Simulation summary

Formula, Case, Functional, Change in the slab's outward dipole per supercell on going from the initial surface to the saddle point [e Å], Hirshfeld net atomic charge of the reacting bromine in the activated complex [e], "Change in the cell's outward dipole (with the products adsorbed, from the surface before the step) [e Å]"
otherwise hydrogen-terminated Si(001)-2×1 surface, "reaction SiH2Br2(g) → SiH2Br* + Br* (dissociative adsorption) at the two atoms of one dimer (bare Si and bare Si), 2.36 nm² cell", r2SCAN+rVV10, 0.06, 0.08, -0.20